First-principles data

Crystal	System	Method	Remark	Result
H abstraction from adsorbed BHOC(CH₃)(CHC(CH₃)(O)), giving BOC(CH₃)(CHC(CH₃)(O))* + H*, on Mo(110)	-	optB88-vdW//rev-vdW-DF2	the same calculation in rev-vdW-DF2 missed its lab check	intrinsic activation energy of the surface step, from the adsorbed reactant 0.33 eV
the reaction SiI* → I* + Si* on Si-terminated NbSi2(10-12)	-	r²SCAN+rVV10//rev-vdW-DF2	the same calculation in rev-vdW-DF2 missed its lab check; a pose with a barely broken bond is lower; the saddle is mainly another motion than the bond's breaking	intrinsic activation energy of the surface step, from the adsorbed reactant 0.51 eV
reaction Ir(MeCp)(cod)* → Ir(cyclo[CCH2CH2CHCHCH2CH2CH])(MeCp)* + H* on Ir(111) precovered with 1.2 (MeCp) per nm²	1.61 nm² cell, cod: 1,5-cyclooctadiene	r²SCAN+rVV10//rev-vdW-DF2	the same calculation in rev-vdW-DF2 missed its lab check on clean surfaces' barriers; the barrier may be too high, as the path starts above the reactants' lowest state	intrinsic activation energy of the surface step, from the adsorbed reactant 0.55 eV
the reaction Al(N(CH3)2)Br* → Al(N(CH3)2)* + Br* on Al-terminated Al3Ti(110)	-	rev-vdW-DF2	this method missed its lab check; the top lies below the separated reactants or products	intrinsic activation energy of the surface step, from the adsorbed reactant 0.75 eV
the reaction CH2CCHC* → CHCCHC* + H* on Ni(111)	-	RPBE//rev-vdW-DF2	-	intrinsic activation energy of the surface step, from the adsorbed reactant 0.71 eV
splitting of surface-bound SiH₂I₂ into surface-bound SiHI₂ and H on the Ni/Si-terminated (111) face of NiSi already carrying 2.6 adsorbed silicon atoms per square nanometer	supercell area of 1.16 nm²	optB88-vdW//rev-vdW-DF2	the same calculation in rev-vdW-DF2 missed its lab check on clean surfaces' barriers; DFT didn't follow the whole path	intrinsic activation energy of the surface step, from the adsorbed reactant 0.43 eV; reverse reaction barrier with respect to separately adsorbed products 1.13 eV; transition-state energy referenced to the vapour-phase reactant -0.29 eV
loss of one I atom from adsorbed AlBrI to the surface, forming AlBr* and I*, on Al-terminated Al₃Ta(110)	-	RPBE//rev-vdW-DF2	-	intrinsic activation energy of the surface step, from the adsorbed reactant 0.50 eV
CH₃OH* → CH₃* + OH* on Ni-terminated δ-Ni₂Si(100) (b < a < c)	-	r²SCAN+rVV10//rev-vdW-DF2	the same calculation in rev-vdW-DF2 missed its lab check	intrinsic activation energy of the surface step, from the adsorbed reactant 1.39 eV; transition-state energy referenced to the vapour-phase reactant 0.39 eV
MoF* dissociation to Mo* and F* on the Si-terminated (112) surface of tetragonal MoSi₂	-	optB88-vdW//rev-vdW-DF2	the same calculation in rev-vdW-DF2 missed its lab check	intrinsic activation energy of the surface step, from the adsorbed reactant 0.65 eV
the reaction CHCC* → CH* + C2* on Si-terminated CoSi2(111)	-	optB88-vdW//rev-vdW-DF2	the same calculation in rev-vdW-DF2 missed its lab check	intrinsic activation energy of the surface step, from the adsorbed reactant 1.24 eV
the reaction acac* → CH3C(O)CC(CH3)O* + H* on Al/Rh-terminated RhAl(110)	acac: acetylacetonate	r²SCAN+rVV10//rev-vdW-DF2	the same calculation in rev-vdW-DF2 missed its lab check	intrinsic activation energy of the surface step, from the adsorbed reactant 0.50 eV
CH₂NH₂* dissociation to CHNH₂* + H* on the HfN(100) surface exposing both Hf and N	-	optB88-vdW//rev-vdW-DF2	the same calculation in rev-vdW-DF2 missed its lab check; the program warned about an electronic state	intrinsic activation energy of the surface step, from the adsorbed reactant 1.55 eV
reaction cyclo[CH2CH2CH2CH2CH2CH]* → cyclo[CH2CH2CH2CH2CHCH]* + H* on Si-terminated C49-TiSi2(021) (axes a < c < b)	-	optB88-vdW//rev-vdW-DF2	the same calculation in rev-vdW-DF2 missed its lab check	intrinsic activation energy of the surface step, from the adsorbed reactant 1.39 eV
the reaction CH3N(C)CH* → CH3NC* + CH* on Ru(0001)	-	rev-vdW-DF2	this method missed its lab check	intrinsic activation energy of the surface step, from the adsorbed reactant 0.43 eV
Ti(NH)F* dissociation to Ti(NH)* + F* on the TiN(100) surface exposing both N and Ti	-	optB88-vdW//rev-vdW-DF2	the same calculation in rev-vdW-DF2 missed its lab check	intrinsic activation energy of the surface step, from the adsorbed reactant 2.07 eV
reaction Al(EtCp)Cl* → AlCl* + (EtCp)* on Al/Ni-terminated NiAl(110)	-	optB88-vdW//rev-vdW-DF2	the same calculation in rev-vdW-DF2 missed its lab check; the saddle has no imaginary mode on a rigid slab	intrinsic activation energy of the surface step, from the adsorbed reactant 0.55 eV
the reaction cyclo[CCCH2CCCHCHCH]* → CH2CCCHCHCHCC* on Al/Ir-terminated IrAl(110)	-	optB88-vdW//rev-vdW-DF2	the same calculation in rev-vdW-DF2 missed its lab check; the barrier may be too low, as DFT didn't follow the whole path	intrinsic activation energy of the surface step, from the adsorbed reactant 1.02 eV
CH₃CH₂C(O)CCHCHCH(ads) → CH₃CH₂C(O)CCHCHC(ads) + H(ads) on the Co(0001) surface	-	RPBE//rev-vdW-DF2	-	intrinsic activation energy of the surface step, from the adsorbed reactant 0.51 eV
the reaction Rh(PF3)2* → Rh(PF3)* + PF3* on Rh(111)	-	RPBE//rev-vdW-DF2	an earlier saddle may be higher	intrinsic activation energy of the surface step, from the adsorbed reactant 0.14 eV
the reaction CH2* → CH* + H* on Si-terminated TiSi(210) (axes b < c < a)	-	RPBE//rev-vdW-DF2	-	intrinsic activation energy of the surface step, from the adsorbed reactant 0.99 eV
formation of Mo(NH)I* and I* from Mo(NH)I₂* on the Mo/N-terminated β-Mo₂N(001) slab	-	r²SCAN+rVV10//rev-vdW-DF2	the same calculation in rev-vdW-DF2 missed its lab check; the program warned about an electronic state	intrinsic activation energy of the surface step, from the adsorbed reactant 0.06 eV
decomposition step of surface-bound cyclic CH₂CH₂CH₂CH₂CH to cyclic CH₂CH₂CH₂CHCH plus adsorbed H on W(110)	-	optB88-vdW//rev-vdW-DF2	the same calculation in rev-vdW-DF2 missed its lab check	intrinsic activation energy of the surface step, from the adsorbed reactant 0.22 eV
AlClI₂* dissociation to AlClI* + I* on the CoAl(110) surface exposing both Al and Co	-	rev-vdW-DF2	this method missed its lab check; an adsorbate has partly split	intrinsic activation energy of the surface step, from the adsorbed reactant 0.14 eV
cyclo[CH(SiCl₂)CHCHCHCH]* + * → cyclo[CH(SiCl)CHCHCHCH]* + Cl* on CoSi(100) (Co/Si-terminated)	-	rev-vdW-DF2	this method missed its lab check	intrinsic activation energy of the surface step, from the adsorbed reactant 0.11 eV